Simulation summary

Crystal & System & Method & Remark & Bond distance R(F–Al) [Å] & F–In(ads) bond length [Å] \\
\hline
AlN(0001), with three F for every four top Al atoms & surface F atom (bonded to Al, and to In of the adsorbate; 0.1 Å below the adsorbate-free surface's top heavy atom) beside intact adsorbed InMe3, coverage 1.00 per nm² & r2SCAN+rVV10 & the slab has an unscreened polarization field; partly dissociated, with a bond stretched by over 18%; at best metastable, as a reacted form is lower; a bond of the surface opens & 1.73 & 2.20 \\